DFT results

- BaTe, (110) film, about 10 Å thick: revTPSS electron affinity 2.44 eV
- AlBAs<sub>2</sub> (space group #160), (11-20) facet, 7.4 Å film: GGA-PBEsol electron affinity 4.49 eV
- indium gallium antimonide InGaSb<sub>2</sub> (space group #156), (11-20) facet, 6.7 Å film: AM05 electron affinity 4.19 eV
- SnHfS<sub>2</sub>Se<sub>2</sub> (space group #6), atomically thin sheet, 1 layer: HSE (remark: doubtful) electron affinity 6.04 eV
- In<sub>3</sub>PAsSb (space group #156), (11-20) facet, 8.7 Å film: HSE03 electron affinity 3.77 eV
- Cd<sub>5</sub>S<sub>4</sub>Se (space group #160), (11-20) facet, 8.5 Å film: r²SCAN electron affinity 4.18 eV
- magnesium cadmium zinc oxide MgCd<sub>2</sub>Zn<sub>3</sub>O<sub>6</sub> (space group #157), (10-10) facet, 10.2 Å film: GGA-PBE electron affinity 4.65 eV
- MoSTe (space group #160), atomically thin sheet, 1 layer: RPBE (remark: doubtful) electron affinity 3.15 eV